Calculated properties

a single Ge vacancy in the near-interface region of HfO₂ on (001)-oriented Ge (0.5 Å into the Ge from interface 1, the upper (001) face of Ge against HfO2, at a site bonded to 2 Ge + 2 O, Fermi level at the VBM of Ge, against Ge) was studied in hybrid DFT (HSE06) (remark: one site in one model; includes a wider rearrangement of the stack; not checked against measurements), where its formation energy (charge 0) equals -0.01 eV and its formation energy (charge -1) equals 0.48 eV.
a single Ag adatom on the Ag(110) surface was studied in transition-state theory on RPBE with r2SCAN+rVV10's prefactor (remark: the same calculation in r2SCAN+rVV10 missed its lab check on barriers; the prefactor is assumed, and may be tenfold off), where its rate per path of exchange with a surface atom (25 °C) equals 1e+08 s⁻¹, its rate per path of exchange with a surface atom (100 °C) equals 7.2e+08 s⁻¹, its rate per path of exchange with a surface atom (250 °C) equals 6.6e+09 s⁻¹ and its rate per path of exchange with a surface atom (400 °C) equals 2.3e+10 s⁻¹.
Within harmonic transition-state theory on rev-vdW-DF2, the reaction Si2H6* → 2 SiH3* on Co/Si-terminated CoSi(100) precovered with 1.3 iPr-amd per nm² (1.56 nm² cell, iPr-amd: N,N'-diisopropylacetamidinate) (remark: this method missed its lab check on clean surfaces' barriers; the barrier may be too high, as the path starts above the reactants' lowest state) is found to have a log10 of the backward rate constant in s⁻¹ (300 °C, per site at unit coverages) of -2.5 and a log10 of the reaction probability per collision from the gas (300 °C, if the layer doesn't block it) of 0.0.
Within harmonic transition-state theory on optB88-vdW//rev-vdW-DF2, the reaction Mo(C6H6)(CO)3* → Mo(cyclo[CCHCHCHCHCH])(CO)3* + H* on Mo(110) precovered with 9.1 NH per nm² (1.75 nm² cell) (remark: the same calculation in rev-vdW-DF2 missed its lab check on clean surfaces' barriers; the layer rearranges into a lower form than its reference; the barrier may be too high, as the path starts above the reactants' lowest state; counts from the reactant's rearranged layer; the top may be too high, as its layer is in a higher form than the reactant's; may be too fast, as any rise to the separated fragments isn't counted) is found to have a log10 of the forward rate constant in s⁻¹ (200 °C) of -1.1, a log10 of the forward rate constant in s⁻¹ (300 °C) of 1.6 and a log10 of the forward rate constant in s⁻¹ (400 °C) of 3.4.
the hydrogen interstitial (H_i) in the vicinity of the SiO₂–4H-SiC(1-100) interface (1.7 Å deep in the amorphous SiO₂ measured from interface #1, number of O bonds 1 for charge +1 e and 1 for charge -1 e) was studied in DFT (r2SCAN) (remark: one site in one model; its rebonding leaves an atom further out short of a bond; involves a charge that breaks a bond of the interface's own; the H stays a proton, with its electrons on the stack's own atoms; the same calculation in HSE06 missed its lab check), where its effective correlation energy U (charge 0) equals 1.19 eV.
Within LC-ωPBE-D3(BJ)/SMD//B3LYP-D4 with no outer waters, the aqueous equilibrium [Mn(H2O)6]³⁺ + C2H6O7P2²⁻ ⇌ [Mn(C2H6O7P2)(H2O)4]⁺ + 2 H2O (ligand, in any protonation state: 1-hydroxyethane-1,1-diphosphonate) (remark: the same calculation in ωB97M-V/SMD missed its lab check; the method's mean absolute error on like measurements is 10.4 log units) is found to have a log10 of the binding constant at 25 °C of 31.2.
Ga on Al's site next to a vacancy of Al in wurtzite AlN (P63mc) (net spin 1 μB at charge -2 and 0 μB at charge -3, in a metastable form at charge -2) was studied in HISS (remark: such values missed their lab check), where its emission width at 0 K (electron capture at charge -2) equals 0.55 eV and its emission width at 0 K (hole capture at charge -3) equals 0.53 eV.
Within DD-PBE0 on HSE06 geometries, calcium substituting for hafnium in baddeleyite-type HfO₂ (charge -1, spin 1/2, about C1 symmetry, nucleus: O with 3 Hf at 2.04 to 2.16 Å, 2.65 Å from the atom with the most spin) (remark: this charge is never the stable one) is found to have an isotropic ¹⁷O hyperfine coupling a of -12.6 MHz, an axial ¹⁷O hyperfine coupling b (A∥ = a + 2b) of -13.7 MHz, a quadrupole coupling eQVzz/h of ¹⁷O of -1.44 MHz and a net spin on the atom (in its Voronoi cell) of 0.079 electrons.
thermal ALD of Rh on Rh(100) from Rh(CH2CHCHCH2)Cp, then NH3 (doses: 10 Pa for 2 s then 100 Pa for 10 s, with 5 s purges) was studied in a mean-field microkinetic model on optB88-vdW//rev-vdW-DF2 (worse than guessing on published processes) (remark: this model missed its lab check; the precursor already loosens a ligand as it lands; the model has no sink for the precursor's carbon, so any that stays limits growth; saturation is unsure, as dense layers rebuild the surface; no growth of Rh, with solid C favoured; that may be false, as this functional puts deposition too far uphill), where its net Rh growth per cycle (100 °C) equals 0.00 atoms/nm², its net Rh growth per cycle (200 °C) equals 0.0062 atoms/nm², its net Rh growth per cycle (300 °C) equals 0.00 atoms/nm² and its net Rh growth per cycle (400 °C) equals 0.050 atoms/nm².
The reaction Al-O + NH3 → Al-NH2 + H-O of one molecule with one Al-O bond in Al₃O₃N in the amorphous state (one typical site, r(Al–O) = 1.98 Å, CN of attacked Al = 3 O + 2 N, CN of leaving O = 3 Al, θ(Al–O–Al) = 88°, 123° from the reacting bond) was studied in r2SCAN+rVV10 (remark: not checked against measurements; a learned potential made the glass; other bonds change too; the search is unsure in glasses with a metal), where its energy of the molecule beside the bond before it reacts (relative to the free gas and the empty glass) equals 2.89 eV.
Within DFT (PBEsol), the band of the antisymmetric C-H stretch of CH3 bonded to N (the 2nd highest in wavenumber of 3 such; 4 modes per cell) at the reacting site after the step N-H* + Hf(NMe2)4 → N-Hf(NMe2)3* + HNMe2 on amorphous Si₃N₄ with 4.3 NH₂/nm² and 4.3 NH/nm² (simulation cell of 1.2 nm²) (remark: not checked against measurements; one small patch, and a learned potential made the glass; the product may have lower forms; rough, from few k-points) is found to have an infrared intensity (per cell, summed over both in-plane directions) of 82 km/mol.
Within transition-state theory on r2SCAN+rVV10, one He atom in amorphous GeSe (at one cell's bottleneck, centred 1.94 Å from the nearest atom of the undisturbed glass, closest contact He to Ge 2.47 Å) (remark: not checked against measurements; a learned potential made the glass; uncertain by an order of magnitude or more; a real film may be far more permeable) is found to have a log10 of the permeability in mol/(m s Pa) (that cell's, dilute gas, 25 °C) of -25.6, a log10 of the permeability in mol/(m s Pa) (that cell's, dilute gas, 200 °C) of -21.1 and a log10 of the permeability in mol/(m s Pa) (that cell's, dilute gas, 400 °C) of -18.7.
Within hybrid DFT (HSE06), N on O's site next to Ta on Zr's site in monoclinic ZrO2 (P21/c) (in its lowest form at each charge) (remark: not checked against measurements) is found to have a lowest principal value of the elastic dipole (positive if it expands the crystal) (charge 0) of -5.8 eV, a middle principal value of the elastic dipole (positive if it expands the crystal) (charge 0) of -3.7 eV and a highest principal value of the elastic dipole (positive if it expands the crystal) (charge 0) of -2.7 eV.
Within RPBE//r2SCAN+rVV10, the ligand transfer F* + SiHCl(CH3)2 → Cl* + SiHF(CH3)2, which hands Cl to a top Al atom (originally bonded to 5 F) on α-AlF3(01-12) at its fivefold site (1.92 nm² cell) (remark: not checked against measurements) is found to have an energy of the most strongly bound state found (relative to the separated reactants) of -0.56 eV.
Within DD-PBE0, H_i defect in amorphous In-Sn-Zn oxide, cation ratio In:Sn:Zn = 4:1:1 (averaged over sites, Fermi level at E_C, chemical potential from ½H₂) (remark: a learned potential made the glass; not checked against measurements; some of its traps are shallow in r2SCAN, and may ionise in a larger cell) is found to have a formation energy (charge -1) of 0.68 eV.
Within DLPNO-CCSD(T)/CBS//B3LYP-D4 plus ωB97M-V/SMD solvation, the aqueous cleavage of the Si-N bond of SiCl(OH)2-NHSiH3 (a cluster model of nitride with leftover Cl) by two HF (3 further explicit waters, etchant at 1 mol/L, its parts already together, associative path) (remark: this method missed its lab check; ωB97M-V's Si-N barriers are far below those from measured etch rates) is found to have a Gibbs energy barrier at 25 °C (largest rise from the reactants or any minimum reached first) of 58.7 kJ/mol and a log10 of the Eyring rate per bond in s⁻¹ (25 °C, 1 mol/L of preassociated etchant) of 2.5.